Computed values

Na5Ag3Se4 (space group P-43m) was studied in PET-MAD-S 1.6 (machine-learned potential), where its G_Hill equals 16.61 GPa, its Hill-averaged Young's modulus equals 43.10 GPa, its highest Γ-point phonon frequency of the simulation cell equals 224.9 cm⁻¹, its mixing energy relative to Na2Se and Ag2Se in the Fm-3m structure equals -11.85 meV atom⁻¹, its VRH Poisson's ratio equals 0.298 and its polycrystalline P-wave velocity equals 3.619 km s⁻¹.

ordered Hf0.5Zr0.5N (space group #123) was studied in PET-OMat-S (machine-learned potential), where its G_Hill equals 131.7 GPa, its Hill-averaged Young's modulus equals 335.5 GPa, its mixing energy relative to HfN and ZrN in the Fm-3m structure equals 1.497 meV atom⁻¹, its VRH Poisson's ratio equals 0.274, its polycrystalline P-wave velocity equals 6.375 km s⁻¹ and its vt (polycrystal) equals 3.559 km s⁻¹.

Within MACE-MPA-0 (machine-learned potential), ScNbO4 (space group C2/c) is found to have a G_Hill of 48.18 GPa, a Hill-averaged Young's modulus of 129.9 GPa, a highest Γ-point phonon frequency of the simulation cell of 778.0 cm⁻¹, a VRH Poisson's ratio of 0.347, a polycrystalline P-wave velocity of 6.504 km s⁻¹ and a vt (polycrystal) of 3.144 km s⁻¹.

Ca6Ag6SbAsP4 (space group #174) was studied in PET-MAD-S 1.6 (machine-learned potential), where its G_Hill equals 38.73 GPa, its Hill-averaged Young's modulus equals 96.82 GPa, its highest Γ-point phonon frequency of the simulation cell equals 261.1 cm⁻¹, its mixing energy relative to Ca3Ag3AsP2 and Ca3Ag3SbP2 in the P-62m structure equals 3.841 meV atom⁻¹, its VRH Poisson's ratio equals 0.250 and its polycrystalline P-wave velocity equals 4.678 km s⁻¹.